Simulation summary

Ge2As2TeSe4 in P-3m1 was studied in HSE06+D3, where its atomic volume equals 22 Å³ per atom. Hf2ZnSe4 in Fd-3m was studied in r2SCAN, where its atomic volume equals 23 Å³ per atom. Al3LaN4 in P3_121 was studied in r2SCAN, where its atomic volume equals 12 Å³ per atom. Within r2SCAN, Pb3Lu in Pm-3m is found to have an atomic volume of 28 Å³ per atom. Within r2SCAN, Ti6B2C3O2 in R-3m is found to have an atomic volume of 10 Å³ per atom. YK2O2 in P-3m1 was studied in r2SCAN, where its atomic volume equals 22 Å³ per atom. Li2TiS3 in C2/m was studied in rev-vdW-DF2, where its atomic volume equals 16 Å³ per atom. Within r2SCAN, Sc7B10S2 in P-31m is found to have an atomic volume of 12 Å³ per atom. Within r2SCAN, Os3Mo in Pmm2 is found to have an atomic volume of 14 Å³ per atom. Ba3CaPd3Si20 in Pm-3n was studied in r2SCAN, where its atomic volume equals 20 Å³ per atom. Within PBEsol, Re3W6Ti in P4/mmm is found to have an atomic volume of 15 Å³ per atom. Within r²SCAN+rVV10, LaTl3S3 in P2_1/m is found to have an atomic volume of 31 Å³ per atom. Mn2HfSi2 in I4/mmm was studied in r2SCAN, where its atomic volume equals 14 Å³ per atom. AlGaP2 in P6_3mc was studied in r2SCAN, where its atomic volume equals 20 Å³ per atom. Tl3BiF6 in P21/c was studied in r2SCAN, where its atomic volume equals 21 Å³ per atom. Ge9O3N10 in P2_1/m was studied in r2SCAN, where its atomic volume equals 15 Å³ per atom.